{"compound": "C1 N1 Nb1 Sr1", "space_group": "No. 59", "method": "r2SCAN", "density [g/cm³]": 5.35, "cohesive energy [eV/atom]": 6.02, "states at Fermi level [per eV per atom]": 0.005}
{"compound": "Ge1 Se1 Te1", "space_group": "No. 81", "experiment": "Ge1 Se1 Te1 (α): density = 5.6 g/cm³", "method": "r²SCAN+rVV10", "density [g/cm³]": 5.10, "energy above competing phases [meV/atom]": 18, "cohesive energy [eV/atom]": 3.24}
{"compound": "Ac1 Ba1 N1 O3 Si1", "space_group": "No. 14", "method": "r2SCAN", "density [g/cm³]": 6.91, "energy above competing phases [meV/atom]": 14, "cohesive energy [eV/atom]": 6.24}
{"compound": "Zn2CrO4", "space_group": "P4122", "method": "r2SCAN", "density [g/cm³]": 5.64, "energy above competing phases [meV/atom]": 54, "cohesive energy [eV/atom]": 4.38}
{"compound": "YZrSb", "space_group": "I4/mmm", "method": "r2SCAN", "density [g/cm³]": 6.57, "energy above competing phases [meV/atom]": 15, "cohesive energy [eV/atom]": 5.06, "states at Fermi level [per eV per atom]": 0.92}
{"compound": "intermetallic TiCo₃Al₂", "space_group": "No. 164", "method": "r2SCAN", "density [g/cm³]": 6.49, "energy above competing phases [meV/atom]": 34, "cohesive energy [eV/atom]": 4.89, "states at Fermi level [per eV per atom]": 0.39}
{"compound": "Zr15Ag2Hg2Sn", "space_group": "P42/m", "method": "r²SCAN+rVV10", "density [g/cm³]": 8.16, "energy above competing phases [meV/atom]": 16, "cohesive energy [eV/atom]": 5.25, "states at Fermi level [per eV per atom]": 0.74}
{"compound": "Hf15OsO32", "space_group": "P1", "method": "r2SCAN", "density [g/cm³]": 10.20, "energy above competing phases [meV/atom]": 37, "cohesive energy [eV/atom]": 7.64}
{"compound": "cadmium tin telluride Cd₁₄SnTe₁₆", "space_group": "No. 8", "method": "r²SCAN+rVV10", "density [g/cm³]": 5.76, "energy above competing phases [meV/atom]": 27, "cohesive energy [eV/atom]": 2.46}
{"compound": "intermetallic PrCoSn₂", "space_group": "No. 11", "method": "r2SCAN", "density [g/cm³]": 7.78, "energy above competing phases [meV/atom]": 42, "states at Fermi level [per eV per atom]": 0.23}
{"compound": "cesium magnesium titanium oxide Cs₂MgTiO₄", "space_group": "No. 29", "method": "r²SCAN+rVV10", "density [g/cm³]": 4.48, "energy above competing phases [meV/atom]": 24, "cohesive energy [eV/atom]": 5.20}
{"compound": "Bi2 Cu2 O4 Pb2 Se1 Te1", "space_group": "No. 99", "method": "r²SCAN+rVV10", "density [g/cm³]": 9.12, "energy above competing phases [meV/atom]": 22, "cohesive energy [eV/atom]": 3.90}